Simulation summary

[harmonic transition-state theory on rev-vdW-DF2] the reaction Ir(MeCp)(cod)* + O* → Ir(cyclo[CCH2CH2CHCHCH2CH2CH])(MeCp)* + OH* on Ir(211), cod: 1,5-cyclooctadiene (remark: this method missed its lab check on barriers): log10 of the site-normalized forward rate constant in s⁻¹ at unit coverages, 200 °C = -2.8, log10 of the site-normalized forward rate constant in s⁻¹ at unit coverages, 300 °C = -0.2, log10 of the site-normalized forward rate constant in s⁻¹ at unit coverages, 400 °C = 1.7, base-10 logarithm of the per-site reverse rate constant in s⁻¹ at 300 °C and unit coverages = -11.0